DFT results

EAM (force field) gives the Co-Ni-Cu compound CoNiCu2 in Imm2, no. 44 (+1.5% uniaxial strain parallel to [001]) an average volume per atom of 12 Å³/atom.

r²SCAN gives a 2D sheet of AlBrCuP (both in-plane lattice constants changed by -0.5%) (remark: doubtful) a vacuum work function of 4.5 eV.